Calculated properties

Crystal, Space group, Case, Functional, Remark, Defect formation energy [eV]
CaAuZn3, C2/c, "neutral Au vacancy, 30-atom cell, from the pure elements", SG4, doubtful: it includes the strain energy of another functional's geometry, 1.65
trigonal As2 C2 Mn1 Ti3, No. 156, "neutral native As interstitial (As_i), 32-atom host supercell, chemical potentials taken from the elemental phases", r²SCAN, -, 6.40
triclinic Sb2 Se1 Te2, No. 2, "neutral Se antisite on the Te site (Se_Te) (site 3 of 3), 30-atom host supercell, chemical potentials taken from the elemental phases", r2SCAN+D4+SOC, doubtful: it includes the strain energy of another functional's geometry, -0.30
rhombohedral Bi1 O12 Sc6, No. 148, "neutral Ar interstitial defect (Ar_i), 38-atom host supercell, chemical potentials taken from the elemental phases", HSE, doubtful: it includes the strain energy of another functional's geometry, 2.19